Simulation summary

| crystal | space group | case | theory | mean in-plane stress σ∥ (positive = tensile) [GPa] |
|---|---|---|---|---|
| Ge2SiN4 | Cc, #9 | -3% biaxial strain in the (010) plane | PBEsol | -14.29 |
| Sn3Ge2SiN8 | Pm, #6 | +2% biaxial strain in the (001) plane, other dimensions held | r2SCAN | 6.832 |